* heavily sulfur-doped AlP (F-43m, 1.5×10²¹ dopant atoms/cm³ on 6.25% of the phosphorus sites), periodic dopants in the neutral charge state, lattice vectors of the r2SCAN-relaxed undoped host, spin-orbit effects omitted: LAK on r2SCAN geometries (remark: not checked against measurements) EF − EC 0.465 eV
* scission of the Hf–O linkage in Hf(OH)3–OAl(OH)2(H2O) (cluster representing doped or mixed HfO2) by HF in the presence of H3O⁺ in water, explicit solvation by 3 extra waters, 1 molar etchant in preassociated form, bond from metal to entering group formed first: ωB97M-V/C-PCM//B3LYP-D4 (remark: this method missed its lab check; includes the metal's uptake of water; the metal may hold too few waters; forms with a further bridge, which can be much lower, were left out) Gibbs free energy of the reactant complex relative to the separated reactants at 25 °C -162.4 kJ/mol, G(TS1) − G(separated reactants) for Hf–F formation at 25 °C -108.0 kJ/mol
* AlAs, Be(Al)–V(As) complex, energetically preferred configuration in each charge state: DD-r2SCAN (remark: not checked against measurements) lowest principal value of the force dipole tensor at defect charge q = +2, Fermi level at the top of the valence band (positive when it dilates the crystal) 2.8 eV, median eigenvalue of Pij for q = +2 and EF = Ev (positive = lattice expansion) 2.8 eV, P_max(q = +2, EF = E_VBM), largest eigenvalue of the elastic dipole tensor (positive = expansion) 4.0 eV
* clean Ir(111), C atom (bonded to H and 2 C, and to Ir of the surface; C-C 1.48 to 1.51 Å, C-surface Ir 2.10 Å; one of 3 alike) of intact adsorbed RuCp2, adsorbed at a surface density of 0.98 × 10¹⁴ per cm²: PBEsol ΔSCF on r2SCAN+rVV10 geometries (remark: its lab check passed, but had no case like this; partly dissociated, with a bond stretched by over 18%; at best metastable, as a reacted form is lower) EB(C 1s) (EF = 0, calibrated to one experimental line) 283.82 eV
* bare monoclinic HfO2(-111), Cl atom (bonded to 2 Hf of the surface) of the adsorbed product of the step SiCl4 → SiCl3* + Cl*, coverage 0.76 per nm²: PBEsol ΔSCF on r2SCAN+rVV10 geometries (remark: not checked against measurements; the product may have lower forms) ΔBE(Cl 2p3/2) vs. Cl bonded to Si in SiCl4(g) -3.23 eV
* elementary step AlH(CH3)F* → Al(CH3)F* + H* at the Al/Ru-terminated (110) surface of RuAl: RPBE//rev-vdW-DF2 (remark: the top lies below the separated reactants or products) energy barrier for the surface reaction from the adsorbed initial state 0.09 eV, apparent activation energy relative to the gas-phase reactant -1.99 eV
* conversion of [Ag(C3H4N2)(H2O)3]⁺ plus C3H4N2 to [Ag(C3H4N2)2]⁺ plus 3 H2O in aqueous medium, ligand, in any protonation state: pyrazole: PBE0-D3(BJ)/SMD//B3LYP-D4 with no outer waters (remark: the same calculation in ωB97M-V/SMD missed its lab check; the method's mean absolute error on like measurements is 10.0 log units) common logarithm of the equilibrium binding constant at 25 °C 7.8
* tetragonal HfSiO4 in I41/amd, tetragonal, F(O)–V(Hf) complex, charge 0, spin 1/2, about C1 symmetry, nucleus: Hf with 8 O at 2.11 to 2.27 Å, 4.17 Å from the atom with the most spin: PBEsol on HSE06 geometries (remark: this charge is never the stable one) net spin within the atom's Voronoi cell 0.000 electrons